DFT results

Calculations on AlBiO3 [R3m] with DFT-PBEsol yield a theoretical E_g of 2.41 eV. With DFT-PBE, we obtain for a two-dimensional (2D) nanosheet of AlLiCl4 a lattice parameter a of 3.522 Å, a unit-cell parameter b of 6.270 Å, an average nearest-neighbor distance ⟨d_NN⟩ of 2.356 Å and a distance between the outermost atomic planes of 2.740 Å.